Computed values

In2ScAl2N5 (R3m) (on the lattice of In2GaAl2N5) was studied in HSE06, where its calculated lowest direct bandgap equals 2.376 eV.

Within MS-PBEl, O1 Y2 (No. 186) is found to have a density of states within about 0.2 eV of the Fermi energy of 0.852 states/eV per atom.

Al1 Gd1 Pd1 Zn2 (No. 44) was studied in r2SCAN, where its magnetic moment per atom equals 1.46 Bohr magnetons per atom.

Al3 As1 N1 P1 (No. 156) (under an applied pressure of 4 GPa) was studied in TPSS, where its mean atomic volume equals 17.1 A^3/atom.

Within WC, La1 Pt1 Zn1 (No. 187) is found to have a mean atomic volume of 21.7 A^3/atom.

Cs1 I2 In1 (No. 166) was studied in mBEEF, where its mean atomic volume equals 52.9 A^3/atom.

Within PBEsol, O1 Zr3 (No. 167) (remark: without LO-TO splitting) is found to have a top zone-centre optical mode of 454 cm⁻¹.

Within PET-MAD-S 1.6 (machine-learned potential), Ge7 Si4 Sn3 (No. 160) is found to have a second-order elastic constant C44 of 31.12 GPa, a VRH Poisson's ratio of 0.267, an empirically predicted hardness H_V of 5.293 GPa, a longitudinal sound speed in the polycrystalline material of 4.826 km s⁻¹, a v_t (polycrystal) of 2.720 km s⁻¹ and a Debye temperature from elastic constants of 310.4 K.

Within vdW-DF-cx, P1 Sn1 Sr1 (No. 129) is found to have a density of states within about 0.2 eV of the Fermi energy of 0.262 states/eV per atom.

Within r²SCAN+rVV10, Pt1 Si1 Y2 (No. 38) is found to have a density of states within about 0.2 eV of the Fermi energy of 0.573 states/eV per atom and a mean Fermi velocity ⟨v_F⟩ of 3.359 10⁵ m/s.

Within LDA, Ga2 La1 Sr1 Zn2 (No. 164) is found to have a mean atomic volume of 22.4 A^3/atom.

Ca2PbTe3 (Immm) was studied in HSE06, where its calculated electronic band gap equals 2.19 eV.

Within PBEsol, Cd1 Mn4 Nb1 (No. 216) is found to have a density of states within about 0.2 eV of the Fermi energy of 1.237 states/eV per atom, a spin polarization P close to the Fermi level of 49.85 %, a G_Hill of 51.49 GPa, a Hill Young's modulus E_H of 143.3 GPa, a second-order elastic constant C11 of 316.6 GPa and a second-order elastic constant C12 of 171.7 GPa.

Within BLYP, ordered Mg0.5Hg0.5Te (No. 115) (-1% biaxial strain parallel to (001)) is found to have a mean atomic volume of 37.5 A^3/atom.

Rh4Bi4Se3S (R3) was studied in HSE06, where its mean atomic volume equals 20.4 A^3/atom.

Within HSE06, In1 O2 Ti4 Zn1 (No. 187) is found to have a density of states within about 0.2 eV of the Fermi energy of 0.448 states/eV per atom.

Within MACE-MPA-0 (machine-learned potential), Bi3 Br2 I1 Sr6 (No. 12) (+4.5% biaxial strain parallel to (001), zero out-of-plane strain) (remark: without LO-TO splitting) is found to have a top zone-centre optical mode of 111 cm⁻¹.

Within PET-OMAD-S (machine-learned potential), Pt1 Te3 (No. 123) is found to have a frequency of the lowest Γ-point optical mode (negative values denote imaginary frequencies) of 47.47 cm⁻¹.

C4 Nb3 Zr1 (No. 47) was studied in PBEsol, where its calculated electronic band gap equals 0.00 eV.

Al2 La6 O1 (No. 225) (+1.5% [110] uniaxial strain, lateral dimensions fixed) was studied in PBEsol (remark: without LO-TO splitting), where its top zone-centre optical mode equals 280 cm⁻¹.

Within CHGNet 0.3.0 (machine-learned potential), Hf3ZrTi2Au3Cu3 (Cmm2) (-1.2% uniaxial strain along [001]) is found to have a mean atomic volume of 17.8 A^3/atom.

Cs2 Mg1 Sn1 Te4 (No. 121) was studied in PET-OMat-S (machine-learned potential), where its B_0 equals 14 GPa.

Within HISS, Al2 C1 Ti6 (No. 123) is found to have a mean atomic volume of 15.2 A^3/atom.

Pt1 Se8 Ti3 (No. 164) was studied in rVV10 (remark: without LO-TO splitting), where its top zone-centre optical mode equals 283 cm⁻¹.

Within QSGW, Mg2 O6 Sr1 Te1 (No. 148) (under an applied pressure of 7.5 GPa) is found to have a calculated electronic band gap of 7.47 eV.

MnIn2S2Se2 (P1) (on the lattice of MnGa2S2Se2) was studied in HSE06, where its calculated electronic band gap equals 2.02 eV.

Within PBEsol, ordered NaScSe0.5Te1.5 (No. 5) (same cell size and shape as Na2Ga2SeTe3) is found to have a calculated electronic band gap of 1.94 eV.

Fe1 In1 Ir1 Ti1 (No. 216) was studied in MACE-MPA-0 (machine-learned potential), where its mean atomic volume equals 15.4 A^3/atom.

Mg4AuCu (I422) was studied in PBEsol, where its density of states within about 0.2 eV of the Fermi energy equals 0.361 states/eV per atom, its isotropically averaged Drude plasma energy equals 6.932 eV, its bare in-plane plasma frequency ω_p,ab equals 7.108 eV, its ħω_p,c equals 6.565 eV, its direction-averaged ρλ equals 10.56 10⁻¹⁶ Ω m² and its in-plane ρλ product equals 10.18 10⁻¹⁶ Ω m².

Within GFN1-xTB (tight binding), titanium(IV) sulfide (No. 136) (remark: doubtful: it relaxed to a cell whose proportions differ from the given one's by over 8%) is found to have a frequency of the lowest Γ-point optical mode (negative values denote imaginary frequencies) of 33.86 cm⁻¹.

Within MACE-MPA-0 (machine-learned potential), ordered InP0.8Sb0.2 (No. 44) (-1.2% biaxial strain parallel to (100)) is found to have a frequency of the lowest Γ-point optical mode (negative values denote imaginary frequencies) of 42.26 cm⁻¹.

Within HSE06, VS (P-6m2) is found to have a calculated electronic band gap of 0.00 eV.